HSE run on cubic cadmium telluride, antimony substituting for cadmium finished: distance from the Sb atom to its nearest neighbour, Te (charge +2) = 2.83 Å, displacement of the Sb atom from the lattice site (charge +2) = 0.03 Å, distance from the Sb atom to its nearest neighbour, Te (charge +1) = 2.88 Å, displacement of the Sb atom from the lattice site (charge +1) = 0.18 Å, distance from the Sb atom to its nearest neighbour, Te (charge 0) = 2.89 Å, displacement of the Sb atom from the lattice site (charge 0) = 1.03 Å